First-principles data

r²SCAN+rVV10 gives the etch step (*O)3SiF + HF(g) → (*O)2SiF2 + *OH (HF breaking the Si-O back bond) on α-quartz SiO2(10-10) with a vicinal silanol density of 7.6 nm⁻² (1.31 nm² cell) (remark: charges from the smooth valence density) a Bader charge of the reacting O atom at the transition state of -1.55 e, a Bader charge of the reacting Si atom at the transition state of 3.26 e, a Bader charge of the reacting F atom at the transition state of -0.80 e and a Bader charge of the reacting H atom at the transition state of 0.69 e.